Computed values

- B/P co-doped amorphous silica (3 B and 2 P per 14 Si, Si₂₈B₆P₄O₇₅ supercell), reaction P-O + HBr → P-Br + H-O of one molecule with one P-O bond, single typical bond, r = 1.56 Å, nearest neighbors 4 O for the attacked P and 1 P + 1 Si for the leaving O, θ = 143° at that O, molecule alongside but not yet reacted: r2SCAN+rVV10 (remark: the glass is a bond-switching model) distance of the departing oxygen atom from the attacked phosphorus atom 1.57 Å, P–Br_mol distance at the attacked P 4.66 Å, internuclear distance r from the transferred H to the Br of the attacking molecule 1.44 Å, leaving O–transferred H separation 4.29 Å